Computed values

When FeN4 (iron nitride) in #2 (-1% biaxial strain in the (001) plane) is calculated with GGA-PBEsol, the electronic density of states near the Fermi level (within about 0.2 eV) is 0.330 states/eV per atom, the degree of spin polarisation around E_F is -45.36 %, the maximum atom-resolved spin moment is 0.122 Bohr magnetons, the strain-induced change in total energy is 3.027 meV/atom and the average in-plane normal stress (+ tensile, − compressive) is -6.789 GPa.